monoclinic RaSrO₄ in #12, pressure: 12 GPa / GGA-PBEsol / me*: 0.54 m0
trigonal Li₂NaTa₃O₉ in #164 / TASK / me*: 0.47 m0
rhombohedral H₄MnAs₃NS₆ in #146, ε_biax = +1.5% in the (0001) plane / HSE / me*: 0.92 m0
tetragonal KNa₂VO₄ in #121 / SCAN+rVV10 / me*: 2.25 m0
PbHgSSe in P3m1 / HSEsol / me*: 0.20 m0
monoclinic Si₂PN₃ in #4, constrained to the Ge₂PN₃ lattice / r²SCAN / me*: 0.65 m0
cubic pyrochlore calcium pyrotantalate, uniaxial strain ∥ [111]: +1.6%, transverse dimensions constant / r²SCAN / me*: 0.72 m0
tetragonal Mg₃Hg₂S₃Te₂ in #119 / r²SCAN / me*: 0.15 m0
Cd2As3I in C2/c / GGA-PBEsol / me*: 0.24 m0
tetragonal ScAgCr₂O₈ in #119, pressure: 4 GPa / r²SCAN / me*: 1.37 m0
tetragonal MgLi₂GeS₄ in #121, constrained to the MgLi₂SnS₄ lattice / GGA-PBEsol / me*: 0.34 m0
ZnIn2GeAs4 in I-42m / r²SCAN (remark: doubtful: the gap is so narrow that the bands may be inverted) / me*: 0.02 m0
C3H5N9 in P-1, +1% biaxial strain in the (001) plane / rVV10 / me*: 2.46 m0
orthorhombic BaPbSn₂O₆ in #38 / revTPSS / me*: 0.33 m0
AgAlO2 in P63/mmc / GGA-PBEsol / me*: 0.49 m0
tetragonal ZrSnSe₂S₂ in #81, pressure: 1.5 GPa / r²SCAN / me*: 0.61 m0
NiO in R-3m, +1.5% uniaxial strain along [1-100], other dimensions held / GGA-PBEsol (remark: doubtful) / me*: 0.92 m0
SrAg2S2 in I41/amd / GGA-PBEsol / me*: 0.23 m0
monoclinic Sr₃Ca₃HfO₈ in #12, -1% [001] uniaxial strain / r²SCAN / me*: 0.68 m0
KMnCl3 in Pm-3m / GGA-PBEsol (remark: doubtful) / me*: 2.73 m0
crystalline borazine (BNH₂), pressure: 1 GPa / HISS / me*: 1.39 m0
hexagonal W₂MoSe₆ in #187 / GFN1-xTB (tight binding) (remark: doubtful: it relaxed to a cell whose proportions differ from the given one's by over 8%) / me*: 1.07 m0
tetragonal Rb₂SnBr₂I₂ in #139 / HSE / me*: 0.21 m0
triclinic C₆H₆N₂O₂Te in #2, pressure: 2 GPa / LDA (remark: doubtful) / me*: 2.20 m0
InAlP2 in P-4m2, at 2 GPa / SCAN / me*: 0.35 m0
monoclinic Na₂Li₂MgZnTe₄ in #8, uniaxial strain ∥ [010]: +3.6%, transverse dimensions constant / r²SCAN+rVV10 / me*: 0.20 m0
orthorhombic AgAu₃Bi₄O₈ in #44 / GGA-PBEsol / me*: 0.33 m0
trigonal Ti₃Pt₂NiSi₃ in #156, uniaxial strain ∥ [112̄0]: +2%, transverse dimensions constant / r²SCAN (remark: doubtful) / me*: 2.07 m0
delafossite copper indium oxide in #166, +1.12% shear deformation between [0001] and [112̄0] / HSE / me*: 0.46 m0
orthorhombic Al₅Sb₃Se₃ in #25, +2.4% [010] uniaxial strain / HSE / me*: 0.22 m0
C10H16N2O2 in P-1, at 1 GPa / r²SCAN+D4 (remark: doubtful) / me*: 2.24 m0
monoclinic MgZn₃Hg₂Te₆ in #5, ε_biax = -0.8% in the (001) plane / r²SCAN / me*: 0.09 m0